Computed values

Sr2MnNpSe5 [Cmc21] by r2SCAN+rVV10 → avg. Bader vol. (Sr) 19.6 Å³, avg. Bader vol. (Mn) 14.1 Å³, avg. Bader vol. (Np) 20.3 Å³, avg. Bader vol. (Se) 33.9 Å³
C$_{11}$H$_{12}$Cl$_2$N$_2$S$_2$ [Fdd2] by r2SCAN+rVV10 → avg. Bader vol. (C) 10.5 Å³, avg. Bader vol. (H) 4.8 Å³, avg. Bader vol. (N) 13.9 Å³, avg. Bader vol. (S) 24.0 Å³, avg. Bader vol. (Cl) 34.5 Å³
Hf$_2$Te [C2/m] by DFT (r2SCAN) → avg. Bader vol. (Hf) 19.6 Å³, avg. Bader vol. (Te) 32.9 Å³
AlPt$_2$CaSi [I-4m2] by DFT (r2SCAN) → avg. Bader vol. (Ca) 13.3 Å³, avg. Bader vol. (Pt) 29.5 Å³, avg. Bader vol. (Al) 6.1 Å³, avg. Bader vol. (Si) 12.9 Å³
AlTe [P63/mmc] by r2SCAN+rVV10 → avg. Bader vol. (Al) 11.7 Å³, avg. Bader vol. (Te) 47.7 Å³
Zn$_5$Ag$_7$ [C2/m] by DFT (r2SCAN) → avg. Bader vol. (Ag) 17.5 Å³, avg. Bader vol. (Zn) 13.6 Å³
HfNbNi14 [P4/mmm] by DFT (r2SCAN) → avg. Bader vol. (Hf) 11.6 Å³, avg. Bader vol. (Nb) 12.2 Å³, avg. Bader vol. (Ni) 11.4 Å³
AgTiO(PO4) [C2/c] by DFT (r2SCAN) → avg. Bader vol. (Ag) 17.6 Å³, avg. Bader vol. (Ti) 6.9 Å³, avg. Bader vol. (P) 2.8 Å³, avg. Bader vol. (O) 13.2 Å³
SnAg$_2$La$_5$ [I4/mcm] by DFT (r2SCAN) → avg. Bader vol. (La) 28.6 Å³, avg. Bader vol. (Ag) 32.2 Å³, avg. Bader vol. (Sn) 43.3 Å³
YZr2Cu [Immm] by DFT (r2SCAN) → avg. Bader vol. (Y) 17.4 Å³, avg. Bader vol. (Zr) 24.1 Å³, avg. Bader vol. (Cu) 23.4 Å³
LaSrGe [Pnma] by DFT (r2SCAN) → avg. Bader vol. (Sr) 22.9 Å³, avg. Bader vol. (La) 30.3 Å³, avg. Bader vol. (Ge) 44.1 Å³
PtAg5 [Cm] by DFT (r2SCAN) → avg. Bader vol. (Pt) 19.1 Å³, avg. Bader vol. (Ag) 16.4 Å³
Ca4Ta2O9 [P63/m] by DFT (r2SCAN) → avg. Bader vol. (Ca) 12.2 Å³, avg. Bader vol. (Ta) 9.5 Å³, avg. Bader vol. (O) 15.6 Å³
AlCuY$_2$ [Amm2] by DFT (r2SCAN) → avg. Bader vol. (Y) 18.7 Å³, avg. Bader vol. (Cu) 28.1 Å³, avg. Bader vol. (Al) 27.9 Å³
Ga$_7$AuCa$_2$ [P-4m2] by DFT (r2SCAN) → avg. Bader vol. (Ca) 14.7 Å³, avg. Bader vol. (Au) 25.9 Å³, avg. Bader vol. (Ga) 20.3 Å³
Y2SeS [R3m] by DFT (r2SCAN) → avg. Bader vol. (Y) 16.4 Å³, avg. Bader vol. (Se) 31.2 Å³, avg. Bader vol. (S) 26.9 Å³